| Formula | Symmetry | Case | Method | Result |
|---|---|---|---|---|
| MgPdCu | Pnma | - | r2SCAN | volume 14.5 Å³ per atom |
| Sr2AuTl | Fm-3m | species: N2, one step: N2 | r2SCAN | energy given off on taking up N2 1.45 eV per molecule; mass that the first step takes up as N2 0.8 % |
| SrAgAuGe | Amm2 | - | r2SCAN | formation energy -0.51 eV per atom |
| Hg$_{2}$CdF$_{6}$ | Cmce | - | GW (G0W0@r2SCAN) | calculated band gap 4.26 eV |
| YNi$_{3}$Al$_{4}$O$_{12}$ | Im-3 | - | r2SCAN | calculated band gap 1.13 eV |
| Ni$_{2}$FeF$_{7}$ | C2/c | - | r2SCAN+U | volume 11.3 Å³ per atom |
| La$_{2}$BiS$_{5}$ | Pbam | - | r2SCAN+rVV10 | energy above competing phases 51 meV/atom; states at Fermi level 0.41 per eV per atom |
| Ti2Fe3IrSi2 | I-42d | - | r2SCAN | magnetic moment 0.00 μB per atom |